First-principles data

Bi$_{2}$Ba$_{3}$O$_{6}$ in No. 139 was studied in G0W0@HSE06, where its lowest direct QP gap from one-shot GW starting from HSE06 equals 2.30 eV and its excess of the smallest direct quasiparticle bandgap over the fundamental one in one-shot GW from HSE06 equals 0.63 eV.